Computed values

HSEsol predicts that CdBeSeTe [P3m1, No. 156] has a calculated lowest direct bandgap of 1.986 eV. HSEsol predicts that LiHgPO4 [Pnma, No. 62] has a calculated lowest direct bandgap of 3.175 eV. r2SCAN gives K3PS2Se2 [Fmm2, No. 42] a ΔHf of -1.10 eV/atom. PBE gives LiCo2Pb6 [P4/mbm] an a of 6.862 Å and a lattice parameter c of 9.023 Å. LDA predicts that TlCaF3 [Pm-3m, No. 221] has an arithmetic mean of the Voigt and Reuss shear moduli of 27.50 GPa, a Hill Young's modulus EH of 72.77 GPa, an elastic constant C11 of 144.8 GPa, an elastic constant C12 of 30.46 GPa and an elastic constant C44 of 16.02 GPa. vdW-DF gives Nb2Mo2CN3 [P3m1, No. 156] a DOS within ~0.2 eV of EF of 0.289 states/eV per atom. PBEsol predicts that Zr4GeAs7 [Pm, No. 6] (lattice fixed to that of Zr4GeSb7) has a DOS within ~0.4 eV of EF of 0.320 states/eV per atom. rVV10 predicts that LaNi2As2 [I4/mmm, No. 139] has a DOS within ~0.2 eV of EF of 0.551 states/eV per atom. PBE gives PdNiAg2 [Pmmm] (+0.8% biaxial strain in the (010) plane) a V/N of 15.5 Å3/atom. SCAN gives TaVN2 [P-6m2] (on the lattice of TaNbN2) (remark: doubtful) a DOS within ~0.2 eV of EF of 0.071 states/eV per atom. PBE predicts that PbAl2ZrO6 [P-3m1, No. 164] has a V/N of 12.5 Å3/atom. revTPSS predicts that ordered Sc0.5Al0.5YN2 [P-42m, No. 111] has a V/N of 15.2 Å3/atom.